DFT results

PBE0-D3(BJ)//ωB97X-D3(BJ) predicts that the PtF2⁺ + O + 2e⁻ channel in electron ionization of gaseous PtOF2 (remark: not checked against measurements) has a reaction threshold energy from thermochemistry at 0 K of 13.78 eV.
PBEsol predicts that ilmenite-type BaZrO3 (stress-free) (remark: not checked against measurements; the ilmenite-type cell's phonons weren't tested) has a ΔE vs. perovskite of 555.5 meV per formula unit.
rev-vdW-DF2 gives Al(N(CH3)2)(CH3)* → Al(CH3)* + N(CH3)2* on the Al-terminated γ-TiAl(110) surface (remark: this method missed its lab check) an intrinsic activation energy of the surface step, from the adsorbed reactant of 0.71 eV.
r2SCAN with a full core hole gives an O atom (of a hydroxyl; neighbours Zn at 2.03 Å (which has 5 O), Zn at 2.10 Å (4 O), In at 2.23 Å (5 O); H at 0.976 Å; 0.98 Å from the defect) at interstitial H (charge +1; as a hydroxyl; nearest metals Zn at 2.5 Å, Zn at 2.6 Å, In at 2.8 Å, Zn at 2.9 Å and Zn at 3.0 Å) in amorphous oxide with a metal composition of In:Ga:Zn = 2:1:2 (remark: such values missed their lab check; a learned potential made the glass) an O K-edge XANES onset shift (same atom, with defect minus without) of 2.40 eV and a shift of the intensity-weighted mean energy of the O K-edge absorption vs. the same atom with the defect absent of 0.80 eV.
r2SCAN predicts that an In atom (neighbours O at 2.16, 2.18, 2.25, 2.26 and 2.29 Å; nearest metal Ga at 3.03 Å; 1.85 Å from the defect) with the most spin in its sphere at an O vacancy (charge +1; the missing O was bonded to 2 In and 1 Ga; nearest metals In at 1.9 Å, In at 2.0 Å, Ga at 2.8 Å, In at 3.2 Å and In at 4.0 Å) in amorphous oxide with a metal composition of In:Ga:Zn = 4:1:1 (remark: a learned potential made the glass; it may ionize in a larger cell; this form is never the stable one in HSE06) has an integrated s spin density within the atom's PAW sphere of 0.075 electrons, a p-electron spin moment of the atom within its PAW sphere of 0.043 electrons and a d contribution to the atomic spin moment inside the PAW sphere of 0.009 electrons.
r2SCAN ΔSCF on r2SCAN+rVV10 geometries gives a C atom (in C9H10O2Ru; bonded to 2 H, C and Ru) of reacted RuCpEt(CO)2 (inserted into a surface Si-N bond) on non-crystalline Si3N4 functionalized with NH2 at 4.3 groups/nm² and NH at 4.3 groups/nm² (adsorption density 0.86 nm⁻²) (remark: not checked against measurements; one small patch, and a learned potential made the glass; the surface is metastable, as it has a lower form; other products may be lower) a core-level C 1s binding-energy shift (relative to C bonded to 2 H, C and Ru in gaseous RuCpEt(CO)2) of -2.08 eV, an initial-state part of the C 1s shift (relative to C bonded to 2 H, C and Ru in gaseous RuCpEt(CO)2) of -1.23 eV and a final-state (screening) part of the C 1s shift (relative to C bonded to 2 H, C and Ru in gaseous RuCpEt(CO)2) of -0.85 eV.
PBEsol ΔSCF on r2SCAN geometries gives C on O's site next to Si on Hf's site in HfZrO4 (space group Pc) (polar orthorhombic phase, Hf and Zr in alternate (001) planes, charge -2, on the O site with 2 Hf at 2.13 to 2.25 Å and 2 Zr at 2.13 to 2.26 Å, atom: Si with 3 O at 1.68 to 1.71 Å and 1 C at 1.82 Å, part of the defect) (remark: such values missed their lab check; the frozen core may make Si's shifts 10 to 20% too large) a Si 2p BE shift referenced to the silicon-on-hafnium defect with charge 0 of -1.57 eV.
rev-vdW-DF2 predicts that the reaction SiBr2I* → SiBrI* + Br* on Si-terminated TiSi(210) (axes b < c < a) (remark: the saddle is mainly another motion than the bond's breaking) has a silicon-bromine distance in the activated complex (bond being broken) of 2.37 Å, a modulus of the imaginary harmonic frequency of the transition structure on a rigid slab of 17 cm-1, a Bader charge on the adsorbate in the transition state (net) of -0.76 e and a zero-point energy correction to the forward activation energy of -0.01 eV.